Simulation summary

compound, symmetry, method, Drude plasma frequency [eV], rms electron group velocity at E_F [×10⁵ m/s], electrical resistivity times electron MFP [×10⁻¹⁶ Ω m²], lowest plasma frequency ω_p [eV], maximum plasma energy ħω_p [eV], resistivity–mean free path product along the best axis [×10⁻¹⁶ Ω m²]
Al₂Au₂MgSr, #164, r²SCAN, 5.54, 9.41, 15.6, 1.88, 6.65, 11.0
Ru₂Y, #194, r²SCAN, 3.88, 3.15, 11.3, 3.64, 4.34, 8.11